{"formula": "rhombohedral Zn2SnGeO6", "sg": "R3", "case": "neutral Sn_Zn defect (site 2 of 2), 40-atom host supercell", "xc": "DFT-PBEsol", "average outward displacement of the defect's nearest neighbors [angstrom]": 0.241, "maximum host-atom displacement [angstrom]": 0.252}
{"formula": "AgCu4Al5", "sg": "C2/m", "case": "neutral Cu vacancy (12-fold site), 30-atom cell", "xc": "DFT-PBE", "average outward displacement of the defect's nearest neighbors [angstrom]": -0.054, "maximum host-atom displacement [angstrom]": 0.241}
{"formula": "orthorhombic YInSc4N6", "sg": "Cmmm", "case": "neutral In_Sc defect (site 2 of 2), 24-atom host supercell", "xc": "DFT (LDA)", "average outward displacement of the defect's nearest neighbors [angstrom]": 0.064, "maximum host-atom displacement [angstrom]": 0.075}
{"formula": "orthorhombic CdHg3Te4", "sg": "Pmm2", "case": "neutral Va_Hg defect (site 2 of 4), 32-atom host supercell", "xc": "DFT-PBEsol", "average outward displacement of the defect's nearest neighbors [angstrom]": -0.278, "maximum host-atom displacement [angstrom]": 0.324}